Q: What does r²SCAN give for an O atom (bonded to 1 In, 1 Ga and 1 Zn; 3.32 Å from the defect) at an O vacancy holding one H (charge +1; as H on metal; the missing O was bonded to 2 In and 2 Zn; nearest metals Zn at 1.9 Å, In at 2.0 Å, In at 2.4 Å, Zn at 2.5 Å and Zn at 3.8 Å) in amorphous-phase InGaZnO4 (remark: such values missed their lab check; a learned potential made the glass; the sign means little, as η is near 1)?
A: The ¹⁷O quadrupolar coupling constant C_Q is 3.96 MHz and the asymmetry parameter η of the electric field gradient tensor is 0.92.